Crystal & Symmetry & System & Theory & Formation energy [eV/atom] \\
\hline
Ga2Al2PN3 & Amm2 & Ama2 order & MACE-MPA-0 (machine-learned potential) & -0.65 \\